Calculated properties

NbW2MoSe8 (space group Cm), neutral W vacancy (V_W) (site 1 of 2), simulation box of 24 atoms | HSEsol | electronic density of states near the Fermi level (within about 0.4 eV) 0.052 states/eV per atom
Ti6Ru5Ir (space group Immm), Sc substituting for Ti (next to 2 Ir and 6 Ru), 1 in 12 | r2SCAN | electronic density of states near the Fermi level (within about 0.4 eV) 0.316 states/eV per atom
Hf6CN5 (space group R-3), P dopant on a N site (P_N) (site 1 of 3), substitution level 1/20 | r2SCAN | electronic density of states near the Fermi level (within about 0.4 eV) 0.211 states/eV per atom
FeCoAl (space group P3m1), neutral antisite Al on the Co sublattice (Al_Co) (14-fold site), simulation box of 36 atoms | AM05 | electronic density of states near the Fermi level (within about 0.4 eV) 0.754 states/eV per atom | degree of spin polarisation around EF -2.04 % | total spin magnetic moment of the cell 25.68 μ_B | largest atomic spin magnetic moment 2.573 μ_B
Zr3N2 (space group C2/m), Hf dopant on a Zr site (Hf_Zr) (site 1 of 2), substitution level 1/21 | HSE12 | electronic density of states near the Fermi level (within about 0.4 eV) 0.288 states/eV per atom
WC-type TaN | PBEsol | electronic density of states near the Fermi level (within about 0.4 eV) 0.063 states/eV per atom
Y4ScS5 (space group I4/mmm), neutral S vacancy (V_S) (next to 6 Y), simulation box of 50 atoms | LDA | electronic density of states near the Fermi level (within about 0.4 eV) 0.487 states/eV per atom
TiCu2 (space group Fd-3m) | r2SCAN | electronic density of states near the Fermi level (within about 0.4 eV) 0.809 states/eV per atom | degree of spin polarisation around EF 20.06 % | largest atomic spin magnetic moment 1.421 μ_B
ZrCuGe (space group P4/nmm) | LDA | electronic density of states near the Fermi level (within about 0.4 eV) 0.403 states/eV per atom
Ba3MgAg2 (space group P4/mmm), Au substituting for Ag, 1 in 8 | r2SCAN | electronic density of states near the Fermi level (within about 0.4 eV) 0.860 states/eV per atom
MgRh2NiN (space group P4/mmm) | vdW-DF2 | electronic density of states near the Fermi level (within about 0.4 eV) 0.726 states/eV per atom
Mg6YAg4 (space group P-6m2), Li substituting for Mg (4-fold site), 1 in 18 | SCAN | electronic density of states near the Fermi level (within about 0.4 eV) 0.402 states/eV per atom